Calculated properties

compound	case	functional	Bader charge of the reacting Al atom at the transition state [e]	Bader charge of the reacting Cl atom at the transition state [e]
otherwise unpassivated AlSb(110) surface	reaction H2(g) + Cl* → H* + HCl(g) (exchange with a surface group; the molecule's H atom bonds to the surface group's Cl atom, and the rest of the molecule stays on the surface) at a surface Al atom, a neighbouring Sb bears H, 1.61 nm² cell	r2SCAN+rVV10	1.97	-0.62